DFT results

* dissociative ionization of gaseous TiO(OH) to TiO⁺ + OH + 2e⁻ by electron impact: ωB97M-V//ωB97X-D3(BJ) (remark: not checked against measurements) thermodynamic threshold energy at 0 K 11.46 eV
* amorphous InGaZnO4 of low density (4.75 g/cm³), In atom (bonded to 5 O; 3.18 Å from the defect) at an O vacancy holding one H (charge +1; as H on metal; the missing O was bonded to 2 In, 1 Ga and 1 Zn; nearest metals Zn at 2.1 Å, Ga at 2.2 Å, In at 2.6 Å, In at 2.7 Å and Ga at 3.3 Å): HSE06 on r²SCAN geometries (remark: such values missed their lab check, which had only other elements; a learned potential made the glass; the sign means little, as η is near 1) C_Q (e²qQ/h) of ¹¹⁵In -109 MHz
* single W-for-Zr substitution 4.6 Å under the terminating Si plane of ZrSi₂(021), axes c < a < b: BEEF-vdW on rescaled rev-vdW-DF2 geometries (remark: the same calculation in rev-vdW-DF2 missed its lab check on pure metals) energy to replace one zirconium atom with tungsten using the elemental solids as reservoirs 2.28 eV
* amorphous In-Zn-O with In:Zn = 1:1, O atom (neighbours Zn at 1.91 Å (which has 4 O), Zn at 1.93 Å (3 O), In at 2.19 Å (5 O), In at 2.41 Å (6 O); 3.43 Å from the defect) at an O vacancy (charge +2; the missing O was bonded to 2 In and 1 Zn; nearest metals In at 2.0 Å, In at 2.1 Å, Zn at 2.8 Å, Zn at 3.3 Å and Zn at 3.5 Å), convolved with a 1 eV broadening function, energies calibrated on the observed peak of ZnO: r²SCAN with a full core hole (remark: such values missed their lab check; a learned potential made the glass) leading-edge position of the O K-edge XAS at σ_abs = 0.25 Mb 531.65 eV, center of gravity of the O K-edge absorption from 528 to 548 eV 538.35 eV, 1st peak energy in O K-XANES (of 3 peaks) 533.8 eV, energy position of oxygen K-edge XANES peak 2 of 3 539.3 eV, energy of the 3rd of 3 peaks in the O K-edge XAS spectrum 544.0 eV
* the gas-phase dissociation ZrBr3 → ZrBr2 + Br: r²SCAN-D4//ωB97X-D3(BJ) (remark: not checked against measurements) bond dissociation energy at 0 K 4.62 eV
* α-cristobalite SiO2(101) with 4.9 single silanols per nm², reaction O-H* + SiH2(NHtBu)2 → O-SiH2(NHtBu)* + tBuNH2 (first ligand exchange), 1.63 nm² cell: rev-vdW-DF2//r²SCAN+rVV10 (remark: not checked against measurements) adsorption energy before reaction (negative if bound) -1.09 eV, E_rxn (separated products vs. separated reactants) -1.14 eV, reaction energy from separated reactants to adsorbed products, before desorption -1.58 eV, ΔE_des of the gaseous product 0.44 eV
* fcc rhodium (111) junction containing 12.4 fluorine atoms per square nanometre at the interface, layers listed bottom-up, with close-packed rows aligned and the two leads in twin orientation: r²SCAN + Landauer transport (remark: this method missed its lab check on sharp joins of pure metals; an idealized interface; it has moments that may be an artifact) areal resistance 1.04 fΩ m², mean electron reflection probability 69.2 %, area-normalized Landauer conductance 0.6682 ×10¹⁵ S/m²
* HfSiO4 [I41/amd], interstitial Al: DFT-HSE06 nearest-neighbour distance dNN of Al (neighbour: O), charge +3 1.81 Å, nearest-neighbour distance dNN of Al (neighbour: O), charge +1 1.68 Å
* N₂ on unpassivated, bare Cu(111), undissociated, 1.14 molecules/nm²: r²SCAN+rVV10 (remark: this method missed its lab check) E_slab+ads − E_slab − E_ads,free -0.12 eV
* unimolecular decomposition of TiClBr₃(g) to TiBr₃(g) and Cl(g): r²SCAN-D4//ωB97X-D3(BJ) (remark: not checked against measurements) bond dissociation energy at 0 K 4.16 eV
* the gas-phase dissociative ionization e⁻ + PbF → Pb + F⁺ + 2 e⁻: PBE0-D3(BJ)//ωB97X-D3(BJ) (remark: not checked against measurements; an atom's spin-orbit lowering may be too small) thermodynamic threshold energy at 0 K 21.46 eV
* ordered Hf₀.₅Zr₀.₅O₂ [Pc], substitutional N impurity at the O site, polar orthorhombic phase, alternating Hf/Zr (001) layers, charge state -1, O site coordinated by 2 Hf (2.12–2.24 Å) and 2 Zr (2.15–2.26 Å): DFT-r2SCAN (remark: such values missed their lab check, which had only other elements) Zr 3d initial-state CLS (binding-energy scale, perfect-crystal reference) of one atom at a distance of 2.1 Å from the defect centre -0.56 eV, Zr 3d initial-state CLS (binding-energy scale, perfect-crystal reference) of one atom at a distance of 2.2 Å from the defect centre -0.42 eV
* amorphous In-Zn-O with In:Zn = 1:3, Zn atom (bonded to 4 O; 3.34 Å from the defect) at an O vacancy (charge +2; the missing O was bonded to 1 In and 3 Zn; nearest metals Zn at 2.0 Å, Zn at 2.3 Å, In at 2.6 Å, Zn at 2.7 Å and Zn at 3.3 Å): DFT-r2SCAN (remark: such values missed their lab check; a learned potential made the glass; the sign means little, as η is near 1) ⁶⁷Zn quadrupole coupling C_Q (eQV_zz/h) -24.6 MHz, quadrupolar asymmetry parameter ηQ 0.97
* bond-cleaving attack of water, assisted by H₃PO₄, on the Si–O bond of the SiON cluster model SiF₃-OSi(NH₂)₃ in the aqueous phase, plus 3 explicit H2O, etchant conc. 1 M, proceeding associatively: LC-ωPBE-D3(BJ)/SMD//B3LYP-D4 (remark: this method missed its lab check) free energy of the fifth transition state (hydrogen transfer) with respect to the isolated reactants at 25 °C -1.9 kJ mol⁻¹, free energy of intermediate 5 (adduct) at 25 °C with respect to the separated reactants -8.9 kJ mol⁻¹, relative free energy of TS6 (Si-O scission, 25 °C, isolated reactants = 0) 2.2 kJ mol⁻¹, free energy of the product complex with respect to the isolated reactants at 25 °C -23.1 kJ mol⁻¹
* TiSi growth by thermal ALD from sequential pulses of TiBr₄ and SiH₂Cl₂ on Si-terminated TiSi(210) (indexed with b < c < a), doses: 10 Pa for 2 s then 100 Pa for 10 s, with 5 s purges: a mean-field microkinetic model on optB88-vdW//rev-vdW-DF2 (worse than guessing on published processes) (remark: this model missed its lab check; no growth of TiSi; that may be false, as this functional puts deposition too far uphill) net GPC (Si, 100 °C) 0.00 atoms/nm², net GPC (Ti, 100 °C) 0.00 atoms/nm², net GPC (Si, 200 °C) 0.00 atoms/nm², net GPC (Ti, 200 °C) 0.00 atoms/nm², net GPC (Si, 300 °C) 0.00 atoms/nm², net GPC (Ti, 300 °C) 0.00 atoms/nm²
* 4H-silicon carbide, substitutional Fe impurity at the Si site, 4H polytype, charge state +2, S = 1, at the hexagonal Si site, approximately C_3v symmetry: DFT-HSE06 (remark: may be spin-contaminated) net spin magnetization summed over all C sites -0.97 electrons, net spin magnetization summed over all Fe sites 2.83 electrons, net spin magnetization summed over all Si sites 0.14 electrons
* amorphous HfO₂ with 6.7 OH/nm², reaction O-H* + HfCp2Cl2 → O-Hf(C5H5)2Cl* + HCl (HfCp2Cl2 = dichlorobis(cyclopentadienyl)hafnium) at a full inhibitor layer of aniline (bound by aniline + OH* → C6H6N* + H2O; 4.2 per nm²), 1.19 nm² supercell, gas pressure 10 Pa: transition-state theory on r²SCAN+rVV10 (remark: not checked against measurements; from a constrained structure, not a true saddle; one patch of a glass that a learned potential made; the final products' energy is unknown; with estimated vibrations) log10 of the site-normalized net reaction rate in s⁻¹ at 150 °C, with competing channels neglected -45.4, log10 of the site-normalized net reaction rate in s⁻¹ at 250 °C, with competing channels neglected -36.8, log10 of the site-normalized net reaction rate in s⁻¹ at 350 °C, with competing channels neglected -30.9
* hexagonal gallium nitride, substitutional As impurity at the Ga site, uncharged defects at 1E20/cm3, mean over crystal directions: PBEsol (partly with r²SCAN force constants) + T-matrix and Boltzmann transport (remark: the same calculation in r2SCAN missed its lab check) phonon thermal conductivity at 300 K with the defect's mass mismatch but unchanged force constants 222 W m⁻¹ K⁻¹, lattice thermal conductivity at 300 K with defect scattering from force-constant changes only 103 W m⁻¹ K⁻¹
* O in place of N at the 180° domain wall on (21-30) in wurtzite GaN, an IDB* with a kink every 2½ cells, whose step moves those kinks, charge +1, one defect per 87 Å² of wall: HSE06 on r²SCAN+rVV10 geometries (remark: not checked against measurements) energy barrier for moving the defect-free domain wall over the same wall area 1.137 eV
* amorphous Si₂N₂O with surface coverages of 1.7 nm⁻² for NH₂, 3.4 nm⁻² for OH and 3.4 nm⁻² for NH, reaction N-H* + Si3H8 → N-SiH2(SiH3)* + SiH4, 1.18 nm² periodic slab model: r²SCAN+rVV10 (remark: its edge-sharing tetrahedra may be unusually reactive; one patch of a glass that a learned potential made; the slab has a lower form) newly formed Si-N bond length in the product 1.74 Å
* a-In–Ga–Zn–O with cation ratio In:Ga:Zn = 2:1:2, In atom (neighbours O at 2.08, 2.13, 2.15, 2.18, 2.21 and 2.44 Å; nearest metal Zn at 3.09 Å; 4.77 Å from the defect) at an O vacancy (charge +1; the missing O was bonded to 3 In; nearest metals In at 2.1 Å, In at 2.2 Å, In at 2.6 Å, In at 3.3 Å and Zn at 3.5 Å): HSE06 on r²SCAN geometries (remark: not checked against measurements; a learned potential made the glass; this method's Ga and In couplings were 30 to 70% too small in two measured radicals; the isotropic part lacks core polarization; this form is never the stable one in HSE06) ¹¹⁵In isotropic hyperfine coupling constant 48.8 MHz, smallest-magnitude eigenvalue of the In-115 hyperfine matrix 47.5 MHz, ¹¹⁵In hyperfine coupling tensor principal component (intermediate in magnitude) 47.6 MHz, A_max(¹¹⁵In) (hyperfine principal value of largest magnitude) 51.4 MHz
* N adatom on the bare β-Si₃N₄(0001) surface, surface coverage 0.67 /nm²: r²SCAN+rVV10 (remark: the surface is metastable, as it has a lower form) energy cost of deforming the surface to its adsorbed geometry 3.02 eV, interaction energy of adsorbate and substrate frozen in their adsorbed geometries -6.58 eV, Ec^nl contribution to E_ads -0.10 eV, ΔZPE of adsorption 0.12 eV, highest harmonic vibrational frequency of the adsorbate 1352 cm⁻¹
* Ge-substituted InP (F-43m, 1.56% Ge occupancy on the In site, 3.1×10²⁰ cm⁻³), non-SOC calculation, ordered array of charge-neutral dopants, undoped r2SCAN+rVV10 cell parameters: DFT-r2SCAN (remark: not checked against measurements; its carriers are neither clearly free nor bound; the conduction band edge is ill-defined) doping-induced shift of the lowest level of the split conduction band edge -0.143 eV, spectral weight of the lowest level formed by splitting of the conduction band edge Ec 77 %, change in energy on doping of the second-lowest level arising from the conduction band edge splitting 0.323 eV, spectral weight of the second-lowest CBM-derived level 22 %
* gaseous AlH2Me, name: dihydrido(methyl)aluminium: ωB97M-V//ωB97X-D3(BJ) energy of the relaxed cation relative to the cation at the neutral geometry -0.93 eV